{"compound": "C_O+F near the a-SiO2/a-InGaZnO4 interface (model 2)", "system": "in the amorphous InGaZnO4, 1.9 Å away from interface 1", "method": "TASK", "remark": "one site in one model; the glass itself may hold the carrier; includes a wider rearrangement of the stack; an unsure charge correction; its depth differs with its charge; the same calculation in HSE06 missed its lab check", "E_t − E_v (+5/+1), a-InGaZnO4 [eV]": 2.37}